Simulation summary

PBE0-D3(BJ)//ωB97X-D3(BJ) gives gaseous COBr (name: bromooxocarbon) an adiabatic ionization energy (AIE) of 8.36 eV.

CCSD(T)//ωB97X-D3(BJ) predicts that gaseous COBr2 (name: carbonyl bromide) (remark: not checked against measurements) has an adiabatic ionisation energy (cation relaxes to weakly associated fragments) of 10.42 eV, a vertical electron affinity of 0.10 eV, an adiabatic EA of 1.84 eV and an anion vertical electron detachment energy (VEDE) of 3.67 eV.

CCSD(T)//ωB97X-D3(BJ) predicts that gaseous SiH3(CF3) (name: (trifluoromethyl)silane) (remark: not checked against measurements; the ion is at best metastable) has an adiabatic ionization energy (AIE) of 10.96 eV and an anion vertical electron detachment energy (VEDE) of 1.31 eV.

B2GP-PLYP-D3(BJ)//ωB97X-D3(BJ) gives gaseous ZnMe(CF3) (name: methyl(trifluoromethyl)zinc) (remark: not checked against measurements) an adiabatic ionization energy (AIE) of 9.71 eV, an adiabatic EA of 0.13 eV and an anion vertical electron detachment energy (VEDE) of 1.13 eV.